First-principles data

crystal  symmetry  case  expt.  method  remark  result
monoclinic HfO2  -  +2.4% uniaxial strain along [010], other dimensions held  -  DFT (r2SCAN)  -  harmonic average of the effective mass of holes over crystal directions 2.645 m_0
MnWO4  P2/c  +1.5% biaxial strain in the (100) plane  unstrained MnWO4 (P2/c): ordered moment = 4.42 μB (for Mn)  r2SCAN+rVV10  -  harmonic average of the effective mass of holes over crystal directions 1.002 m_0; maximum local spin moment 4.451 μ_B
Pb6S3SeTe2  No. 12  -  -  DFT (r2SCAN)  doubtful  harmonic average of the effective mass of holes over crystal directions 0.141 m_0
MgSeTeZn  No. 25  +1.5% biaxial strain in the (001) plane  -  WC  -  harmonic average of the effective mass of holes over crystal directions 0.319 m_0; total energy per atom referenced to zero strain 1.883 meV/atom; half-trace of the in-plane stress tensor (compression negative) 0.687 GPa
SnZnTe2 (tin zinc telluride)  -  two-dimensional crystal, +1.5% biaxial strain in its plane  -  LAK  -  harmonic average of the effective mass of holes over crystal directions 0.907 m_0; total energy per atom referenced to zero strain 4.255 meV/atom; mean in-plane 2D stress (positive = tensile) 1.014 N/m
Hf2O16Si4SnZr  No. 71  -2.4% biaxial strain in the (001) plane  -  r2SCAN+D3(BJ)-ATM  -  harmonic average of the effective mass of holes over crystal directions 1.569 m_0; total energy per atom referenced to zero strain 18.80 meV/atom; half-trace of the in-plane stress tensor (compression negative) -12.67 GPa
CdHgZn2Te4 (cadmium mercury zinc telluride)  No. 82  -  -  DFT-PBEsol  -  harmonic average of the effective mass of holes over crystal directions 0.106 m_0
HgBr2 (mercury bromide)  -  two-dimensional crystal  -  DFT (r2SCAN)  doubtful  harmonic average of the effective mass of holes over crystal directions 1.136 m_0
CsTlTiF6 (cesium thallium titanium fluoride)  No. 156  -3% uniaxial strain along [11-20], other dimensions held  -  DFT-PBEsol  doubtful  harmonic average of the effective mass of holes over crystal directions 2.610 m_0
La3ScO6 (lanthanum scandium oxide)  No. 146  -  -  DFT-PBEsol  doubtful  harmonic average of the effective mass of holes over crystal directions 2.286 m_0
Rb2K2Se3S3  Cm  -  -  DFT-PBE  -  harmonic average of the effective mass of holes over crystal directions 2.368 m_0; polycrystalline shear modulus in the Voigt-Reuss-Hill approximation 7.46 GPa; E_VRH 18.81 GPa; Poisson's ratio (Voigt–Reuss–Hill average) 0.261; longitudinal sound speed in the polycrystalline material 2.773 km s⁻¹
Cl2OSr2  No. 65  -  -  DFT (LDA)  doubtful  harmonic average of the effective mass of holes over crystal directions 1.950 m_0
GeSiN2O  Cm  -  -  PBE+D3  doubtful  harmonic average of the effective mass of holes over crystal directions 2.667 m_0
Ge3Si7  Cm  +2% biaxial strain in the (100) plane, other dimensions held  -  DFT-PBE  -  harmonic average of the effective mass of holes over crystal directions 0.162 m_0; half-trace of the in-plane stress tensor (compression negative) 3.695 GPa
Mg3Cd3SeTe5  P3m1  +1.2% biaxial strain in the (10-10) plane  -  DFT-PBEsol  -  harmonic average of the effective mass of holes over crystal directions 0.283 m_0; total energy per atom referenced to zero strain 1.529 meV/atom; half-trace of the in-plane stress tensor (compression negative) 0.678 GPa
Na3LiS4  P-3m1  +2.4% biaxial strain in the (0001) plane, other dimensions held  -  DFT-PBEsol  doubtful  harmonic average of the effective mass of holes over crystal directions 1.252 m_0
layered Li2MnO3  No. 12  -1.5% biaxial strain in the (001) plane  -  DFT (LDA)  doubtful  harmonic average of the effective mass of holes over crystal directions 4.225 m_0
YScNb2O8 (yttrium scandium niobium oxide)  No. 3  -  -  rev-vdW-DF2  -  harmonic average of the effective mass of holes over crystal directions 2.296 m_0
GeO8SiSnTi  No. 44  -  -  DFT-PBEsol  -  harmonic average of the effective mass of holes over crystal directions 1.552 m_0; polycrystalline shear modulus in the Voigt-Reuss-Hill approximation 121.4 GPa; E_VRH 310.2 GPa; Poisson's ratio (Voigt–Reuss–Hill average) 0.277; longitudinal sound speed in the polycrystalline material 8.457 km s⁻¹
chalcopyrite BeSiN2  I-42d  +1.6% uniaxial strain along [001]  -  DFT (LDA)  -  harmonic average of the effective mass of holes over crystal directions 0.825 m_0
In3GaS6  R3  -  -  PBEsol+D3(BJ)  -  harmonic average of the effective mass of holes over crystal directions 0.654 m_0
InGaAl2O6 (indium gallium aluminum oxide)  No. 8  +1.5% biaxial strain in the (010) plane  -  DFT (LDA)  doubtful  harmonic average of the effective mass of holes over crystal directions 2.977 m_0
K2TiF6  P-3m1  -  -  DFT-PBE  doubtful  harmonic average of the effective mass of holes over crystal directions 5.978 m_0
Li2TaNbO6 (lithium tantalum niobium oxide)  No. 148  at 9 GPa  -  DFT-PBE  doubtful  harmonic average of the effective mass of holes over crystal directions 1.614 m_0
Pb3S2Se  No. 65  -  -  DFT-PBEsol  -  harmonic average of the effective mass of holes over crystal directions 0.122 m_0
BaMnO3  R3m  +3% biaxial strain in the (0001) plane  -  DFT-PBEsol  doubtful  harmonic average of the effective mass of holes over crystal directions 3.551 m_0
vacancy-ordered double perovskite Cl6Cs2Sn  -  -  -  DFT-PBEsol  doubtful  harmonic average of the effective mass of holes over crystal directions 1.660 m_0
In4S2SeTe  No. 156  +3% biaxial strain in the (0001) plane, other dimensions held  -  PBE+D3(BJ)  doubtful: the gap is so narrow that the bands may be inverted  harmonic average of the effective mass of holes over crystal directions 0.213 m_0
AsGa2In3P4  No. 160  at 8 GPa  -  DFT-PBEsol  -  harmonic average of the effective mass of holes over crystal directions 0.172 m_0
CsNaNiF6 (cesium sodium nickel fluoride)  No. 216  -  -  DFT-PBE  doubtful  harmonic average of the effective mass of holes over crystal directions 6.095 m_0
ordered InSe0.875S0.125  No. 156  +2.25% shear strain between [11-20] and [0001]  -  PBE+D3(BJ)  -  harmonic average of the effective mass of holes over crystal directions 0.110 m_0; total energy per atom referenced to zero strain 0.465 meV/atom; shear stress τ 0.228 GPa
In2AlGaO6  R3  +0.75% shear strain between [1-100] and [0001]  -  DFT-PBEsol  doubtful  harmonic average of the effective mass of holes over crystal directions 1.664 m_0